[EAM (force field)] Ni2Co3Fe5 in Cmmm (remark: doubtful: it relaxed to a cell whose proportions differ from the given one's by over 8%): lowest optical phonon at the zone centre (negative if imaginary) = 44.03 cm⁻¹
[PET-OMAD-S (machine-learned potential)] LiIn3As2Se2 in P-4m2: lowest optical phonon at the zone centre (negative if imaginary) = 40.39 cm⁻¹
[MACE-MPA-0 (machine-learned potential)] Zr2LaKO6 in P4/mmm: lowest optical phonon at the zone centre (negative if imaginary) = -95.95 cm⁻¹
[PBE] NbTeSe, 2D sheet: lowest optical phonon at the zone centre (negative if imaginary) = 102.4 cm⁻¹
[PET-OMat-S+D3(BJ) (machine-learned potential)] hexagonal chromium disilicide, -1.2% uniaxial deformation along [0001]: lowest optical phonon at the zone centre (negative if imaginary) = 219.2 cm⁻¹
[PET-MAD-S 1.6 (machine-learned potential)] Hf2SiN4 in I-42d: lowest optical phonon at the zone centre (negative if imaginary) = 100.4 cm⁻¹
[PBE+D3(BJ)] ScNbSe4 in P-6m2: lowest optical phonon at the zone centre (negative if imaginary) = 17.02 cm⁻¹
[r²SCAN] C15 V2Ta, under uniaxial strain of +2% in the [001] direction, other dimensions fixed: lowest optical phonon at the zone centre (negative if imaginary) = 101.9 cm⁻¹
[MACE-MPA-0 (machine-learned potential)] HfZr2O6 in P-3m1: lowest optical phonon at the zone centre (negative if imaginary) = 83.77 cm⁻¹
[PET-MAD-S 1.6+D3(BJ) (machine-learned potential)] ordered In0.5Ga0.5S in R3m: lowest optical phonon at the zone centre (negative if imaginary) = 57.66 cm⁻¹
[EAM (force field)] D022 tantalum trialuminide, under uniaxial strain of +2% in the [110] direction, other dimensions fixed: lowest optical phonon at the zone centre (negative if imaginary) = 109.7 cm⁻¹
[PBE] TiMoN in R3m: lowest optical phonon at the zone centre (negative if imaginary) = 191.3 cm⁻¹
[PBEsol] NiSi2 (nickel disilicide) in Fm-3m: lowest optical phonon at the zone centre (negative if imaginary) = 310.9 cm⁻¹
[PBE] ordered In0.5Ga0.5As0.5Sb0.5 in R3m: lowest optical phonon at the zone centre (negative if imaginary) = 42.34 cm⁻¹
[PET-OMat-S (machine-learned potential)] MnCrSi2 in Pmn2_1: lowest optical phonon at the zone centre (negative if imaginary) = 127.3 cm⁻¹
[Tersoff (force field)] GeSi2 in Imm2: lowest optical phonon at the zone centre (negative if imaginary) = 153.1 cm⁻¹
[GFN1-xTB (tight binding)] 3R-moly disulfide in R3m, P = 2 GPa (remark: doubtful: it relaxed to a cell whose proportions differ from the given one's by over 8%): lowest optical phonon at the zone centre (negative if imaginary) = 244.9 cm⁻¹
[PBE] ordered Ga0.75Al0.25P0.5As0.5 in Cm, under uniaxial strain of +1.5% in the [001] direction, other dimensions fixed: lowest optical phonon at the zone centre (negative if imaginary) = 66.24 cm⁻¹
[CHGNet 0.3.0 (machine-learned potential)] ordered Cd0.5Zn0.5WO4 in P2: lowest optical phonon at the zone centre (negative if imaginary) = 66.05 cm⁻¹
[PET-OMat-S (machine-learned potential)] Sb2Te3, sheet, +1.6% uniaxial strain along a shortest lattice vector, other dimensions held: lowest optical phonon at the zone centre (negative if imaginary) = 44.29 cm⁻¹
[vdW-DF-C09] K2NiF4-type dibarium stannate: lowest optical phonon at the zone centre (negative if imaginary) = 94.29 cm⁻¹
[PBEsol] ordered TlBr0.5I0.5 in P4/mmm: lowest optical phonon at the zone centre (negative if imaginary) = 14.26 cm⁻¹, mean electronic relative permittivity = 5.964
[PET-MAD-S 1.6 (machine-learned potential)] ordered Rb0.5K0.5AsF6 in P-1: lowest optical phonon at the zone centre (negative if imaginary) = 47.64 cm⁻¹
[LDA] Ag2KCl3 in Immm, lattice fixed to that of KNa2Cl3: lowest optical phonon at the zone centre (negative if imaginary) = -67.02 cm⁻¹